{"formula": "UNiSb₂", "sg": "P4/nmm, no. 129", "xc": "DFT (r2SCAN)", "minimum nickel–antimony bond distance d_min [Å]": 2.57, "minimum uranium–nickel bond distance d_min [Å]": 3.09, "first-neighbor distance r(Sb–Sb) [Å]": 3.10}
{"formula": "Cu₂MoO₄", "sg": "Fd3̄m, no. 227", "xc": "DFT (r2SCAN)", "minimum molybdenum–oxygen bond distance d_min [Å]": 1.81, "minimum copper–oxygen bond distance d_min [Å]": 2.17}
{"formula": "Zr₂CoIr", "sg": "Amm2, no. 38", "xc": "DFT (r2SCAN)", "minimum zirconium–cobalt bond distance d_min [Å]": 2.64, "minimum zirconium–iridium bond distance d_min [Å]": 2.70}
{"formula": "Pd₂Cu₅Au₂", "sg": "C2/m, no. 12", "xc": "DFT (r2SCAN)", "first-neighbor distance r(Cu–Cu) [Å]": 2.48, "minimum palladium–copper bond distance d_min [Å]": 2.60, "minimum copper–gold bond distance d_min [Å]": 2.61}
{"formula": "Rb₃(O₂)₂F", "sg": "Immm, no. 71", "xc": "DFT (r2SCAN)", "first-neighbor distance r(O–O) [Å]": 1.33, "minimum rubidium–oxygen bond distance d_min [Å]": 2.73, "minimum rubidium–fluorine bond distance d_min [Å]": 2.87}
{"formula": "La₂CoIr₄As₃", "sg": "P4̄m2, no. 115", "xc": "DFT (r2SCAN)", "minimum iridium–arsenic bond distance d_min [Å]": 2.44, "minimum cobalt–iridium bond distance d_min [Å]": 2.46, "minimum lanthanum–arsenic bond distance d_min [Å]": 3.22}
{"formula": "α-boron suboxide", "xc": "DFT (r2SCAN)", "minimum boron–oxygen bond distance d_min [Å]": 1.49, "first-neighbor distance r(B–B) [Å]": 1.69}
{"formula": "Zr₃Ir₂PdZnGa₂", "sg": "Amm2, no. 38", "xc": "DFT (r2SCAN)", "minimum palladium–gallium bond distance d_min [Å]": 2.57, "minimum palladium–zinc bond distance d_min [Å]": 2.61, "minimum iridium–gallium bond distance d_min [Å]": 2.67, "minimum zirconium–iridium bond distance d_min [Å]": 2.78}